First-principles data

DFT-r2SCAN run on Y2Pt2O7 in Fd-3m, (211) face (remark: may be polar) finished: surface energy = 2.2 J/m²